Computed values

compound	symmetry	system	functional	result
La2NiZnS6	R-3	-	BLYP	volume 21.8 Å³ per atom
Pt2Si	I4/mmm	+1% biaxial strain in the (001) plane	DFT-PBE	density of states within about 0.2 eV of the Fermi level 0.313 states/eV per atom; mean Fermi velocity 8.537 10⁵ m/s; energy relative to the unstrained cell 2.717 meV/atom; mean in-plane stress, positive in tension 2.581 GPa
Li6SiWO8	Pm	-	DFT-PBE	formation energy -2.35 eV per atom
MgCdZnS3	P3m1	-	PBEsol+D3	volume 21.9 Å³ per atom